First-principles data

* CoFe<sub>5</sub>Mn<sub>2</sub> (space group P3m1), (11-20) slab, 6.1 Å film: MACE-MPA-0 (machine-learned potential) surface energy per unit area 2.6 J/m²